Calculated properties

formula  symmetry  system  method  remark  result
TiSi2-type TiGe2  -  with a the shortest axis and c the longest  LAK  not checked against measurements  ballistic conductance per unit area across the (001) plane 0.475 ×10¹⁵ S/m²; ballistic conductance per unit area across the (100) plane 0.580 ×10¹⁵ S/m²; ballistic conductance per unit area across the (010) plane 0.502 ×10¹⁵ S/m²; ballistic conductance per unit area across the (110) plane 0.560 ×10¹⁵ S/m²; ballistic conductance per unit area across the (101) plane 0.549 ×10¹⁵ S/m²; ballistic conductance per unit area across the (011) plane 0.532 ×10¹⁵ S/m²
α-WB  I41/amd, #141  r2SCAN structure  HSE06  -  ballistic conductance per unit area across the (001) plane 0.545 ×10¹⁵ S/m²; ballistic conductance per unit area across the (100) plane 0.771 ×10¹⁵ S/m²; ballistic conductance per unit area across the (110) plane 0.747 ×10¹⁵ S/m²; ballistic conductance per unit area across the (101) plane 0.766 ×10¹⁵ S/m²; ballistic conductance per unit area across the (111) plane 0.745 ×10¹⁵ S/m²
AgAuCd2  Fm-3m, #225  r2SCAN structure  HSE06  the lattice has imaginary phonons at 295 K in one or more functionals  ballistic conductance per unit area across the (001) plane 0.784 ×10¹⁵ S/m²; ballistic conductance per unit area across the (110) plane 0.766 ×10¹⁵ S/m²; ballistic conductance per unit area across the (111) plane 0.799 ×10¹⁵ S/m²
YPt2Si2  P4/nmm  r2SCAN structure  GGA-PBEsol  -  ballistic conductance per unit area across the (001) plane 0.450 ×10¹⁵ S/m²; ballistic conductance per unit area across the (100) plane 0.697 ×10¹⁵ S/m²; ballistic conductance per unit area across the (110) plane 0.687 ×10¹⁵ S/m²; ballistic conductance per unit area across the (101) plane 0.668 ×10¹⁵ S/m²; ballistic conductance per unit area across the (111) plane 0.671 ×10¹⁵ S/m²
Y3Rh2Si3  Cmcm  r2SCAN structure, axes a < b < c  HSE06  -  ballistic conductance per unit area across the (001) plane 0.151 ×10¹⁵ S/m²; ballistic conductance per unit area across the (100) plane 0.315 ×10¹⁵ S/m²; ballistic conductance per unit area across the (010) plane 0.204 ×10¹⁵ S/m²; ballistic conductance per unit area across the (110) plane 0.305 ×10¹⁵ S/m²; ballistic conductance per unit area across the (101) plane 0.309 ×10¹⁵ S/m²; ballistic conductance per unit area across the (011) plane 0.196 ×10¹⁵ S/m²
CaPdCd2  Pnma  r2SCAN structure, axes c < a < b  r²SCAN  -  ballistic conductance per unit area across the (111) plane 0.452 ×10¹⁵ S/m²
Ru4Al3B2  P4/mmm, #123  r2SCAN structure  LAK  -  ballistic conductance per unit area across the (001) plane 0.443 ×10¹⁵ S/m²; ballistic conductance per unit area across the (100) plane 0.253 ×10¹⁵ S/m²; ballistic conductance per unit area across the (110) plane 0.260 ×10¹⁵ S/m²; ballistic conductance per unit area across the (101) plane 0.429 ×10¹⁵ S/m²; ballistic conductance per unit area across the (111) plane 0.416 ×10¹⁵ S/m²
BaNi12B6  R-3m, #166  r2SCAN structure  GGA-PBEsol  -  ballistic conductance per unit area across the (0001) plane 0.447 ×10¹⁵ S/m²; ballistic conductance per unit area across the (10-10) plane 0.496 ×10¹⁵ S/m²; ballistic conductance per unit area across the (11-20) plane 0.486 ×10¹⁵ S/m²; ballistic conductance per unit area across the (10-11) plane 0.464 ×10¹⁵ S/m²